a C dangling bond (backed by three Si) near the interface of nitrided SiO2 on the polar faces of 4H-SiC, 1.0 Å into the 4H-SiC from interface 2, the C face, (000-1), of 4H-SiC against nitrided SiO2 by HSE06 hybrid DFT (remark: one site in one model; one charge is only metastable; this method failed its lab check) => thermodynamic transition level ε(+1/0) relative to the 4H-SiC valence band maximum -0.21 eV, +1/0 defect level measured down from the conduction-band bottom of 4H-SiC 3.34 eV, (+1/0) charge transition level above the a-SiO2 VBM 2.07 eV, separation between the amorphous SiO2 conduction-band edge and the +1/0 trap level, EC − Et 5.40 eV